First-principles data

- Cs (space group P63/mmc, No. 194), (0001)-oriented surface, 13.2 Å thick film: DFT-PBE density of states within about 0.2 eV of the Fermi level 1.241 states/eV per atom
- ZnZr2 (space group I4/mmm, No. 139): DFT-PBE density of states within about 0.2 eV of the Fermi level 1.091 states/eV per atom, mean Fermi velocity 3.155 10⁵ m/s
- cubic SnP: DFT-PBE density of states within about 0.2 eV of the Fermi level 0.330 states/eV per atom, mean Fermi velocity 13.53 10⁵ m/s
- NbTaC2 (space group P-6m2, No. 187), (11-20)-oriented surface, 9.2 Å thick film: RPBE density of states within about 0.2 eV of the Fermi level 0.343 states/eV per atom
- HfZr2CN2 (space group P-3m1), (10-10) surface, 5.6 Å film: DFT-PBEsol density of states within about 0.2 eV of the Fermi level 0.560 states/eV per atom
- HfTe2 (space group P-3m1, No. 164), 2D slab, 5-layer-thick film: rev-vdW-DF2 density of states within about 0.2 eV of the Fermi level 0.187 states/eV per atom
- AgLi2 (space group R3m, No. 160), (11-20)-oriented surface, 4.4 Å thick film: DFT-PBEsol density of states within about 0.2 eV of the Fermi level 0.464 states/eV per atom
- TiTaGeSi3 (space group C2), (100) surface, 6.4 Å film: DFT-PBE density of states within about 0.2 eV of the Fermi level 0.544 states/eV per atom
- rock-salt YSb (space group Fm-3m), (001) surface, 9.3 Å film: revPBE density of states within about 0.2 eV of the Fermi level 0.117 states/eV per atom
- AgCa2Si (space group Amm2, No. 38): DFT (LDA) density of states within about 0.2 eV of the Fermi level 0.610 states/eV per atom, mean Fermi velocity 3.730 10⁵ m/s
- WNbSi4 (space group C2/m, No. 12), (1 0 0)-oriented surface, 16.0 Å thick film: DFT-PBE density of states within about 0.2 eV of the Fermi level 0.442 states/eV per atom
- B2 PtAl (space group Pm-3m), (110) surface, 13.0 Å film: DFT-PBEsol density of states within about 0.2 eV of the Fermi level 0.354 states/eV per atom
- HfMoN2 (space group P-6m2), (11-20) surface, 7.3 Å film: DFT-PBE density of states within about 0.2 eV of the Fermi level 0.538 states/eV per atom
- TiGeSi (space group C2/c, No. 15), (0 1 0)-oriented surface, 12.5 Å thick film: DFT-PBE density of states within about 0.2 eV of the Fermi level 0.506 states/eV per atom
- ZrTe2 (space group P-3m1, No. 164), 2D slab, 3-layer-thick film: rSCAN density of states within about 0.2 eV of the Fermi level 0.269 states/eV per atom
- CaSi, (001) film, about 8 Å thick, with Sr for the outermost Ca: DFT-PBEsol density of states within about 0.2 eV of the Fermi level 0.473 states/eV per atom
- PtPdSi2 (space group Pmn21): AM05 density of states within about 0.2 eV of the Fermi level 0.230 states/eV per atom
- Rh4SrBaGe4 (space group C2/m, No. 12), (0 1 0)-oriented surface, 4.2 Å thick film: DFT-PBE density of states within about 0.2 eV of the Fermi level 0.683 states/eV per atom
- NiFeB2 (space group Pmn21, No. 31): DFT-r2SCAN (remark: doubtful) density of states within about 0.2 eV of the Fermi level 0.268 states/eV per atom
- CoWSi (space group Pnma, No. 62), (1 0 0)-oriented surface, 12.0 Å thick film: DFT-PBEsol density of states within about 0.2 eV of the Fermi level 0.852 states/eV per atom
- CoRuSi2, thin film exposing the (100) face, ≈9 Å thick, Ru → Pt substitution at the outermost Ru sites: DFT (LDA) density of states within about 0.2 eV of the Fermi level 0.837 states/eV per atom, largest spin moment on one atom 0.004 μB
- L12 FePd3, (1 1 1)-oriented surface, 6.6 Å thick film: DFT-PBEsol density of states within about 0.2 eV of the Fermi level 0.923 states/eV per atom, spin polarisation near the Fermi level -45.45 %, largest spin moment on one atom 3.241 μB
- tetragonal MoO2, (0 0 1)-oriented surface, 4.8 Å thick film: DFT-PBEsol density of states within about 0.2 eV of the Fermi level 0.327 states/eV per atom
- MoP (space group P-6m2, No. 187), (11-20)-oriented surface, 11.4 Å thick film: DFT-PBE density of states within about 0.2 eV of the Fermi level 0.719 states/eV per atom
- NbTiO4 (space group Imm2, No. 44), (1 0 0)-oriented surface, 5.9 Å thick film: DFT (LDA) (remark: doubtful: the average over energy may be far from the value at the Fermi level itself, and can even change the other way) density of states within about 0.2 eV of the Fermi level 0.559 states/eV per atom
- Ti3Pb (space group P63/mmc, No. 194), (0001)-oriented surface, 9.4 Å thick film: rSCAN density of states within about 0.2 eV of the Fermi level 1.419 states/eV per atom
- Mo2WNb (space group Cmm2, No. 35), (0 1 0)-oriented surface, 9.1 Å thick film: WC density of states within about 0.2 eV of the Fermi level 0.807 states/eV per atom
- Ni2InSb (space group Pmn21): DFT (LDA) density of states within about 0.2 eV of the Fermi level 0.392 states/eV per atom
- ZrBeB, thin film exposing the (11-20) face, slab thickness of about 8 Å, indexed in the ordered cell, Be atoms nearest the surface replaced with Ti: DFT (LDA) density of states within about 0.2 eV of the Fermi level 0.717 states/eV per atom
- CuZrHf (space group I4mm, No. 107), (1 0 0)-oriented surface, 7.9 Å thick film: DFT-PBE density of states within about 0.2 eV of the Fermi level 0.978 states/eV per atom
- AlNiCoRu (space group F-43m, No. 216), (1 1 0)-oriented surface, 6.1 Å thick film: DFT-PBEsol density of states within about 0.2 eV of the Fermi level 1.496 states/eV per atom, spin polarisation near the Fermi level -11.85 %, largest spin moment on one atom 1.154 μB
- TiNbC2 (space group P4/mmm): WC density of states within about 0.2 eV of the Fermi level 0.317 states/eV per atom, mean Fermi velocity 6.276 10⁵ m/s